First-principles data

When CeTe (Pm-3m) is calculated with r2SCAN+rVV10, the position of the reflectivity dip is 670 nm and the reflectivity at the bottom of the spectral dip is 24 %.

When YFe<sub>2</sub>Si<sub>2</sub>B (P4/mmm, no. 123) is calculated with r²SCAN, the position of the reflectivity dip is 480 nm and the reflectivity at the bottom of the spectral dip is 40 %.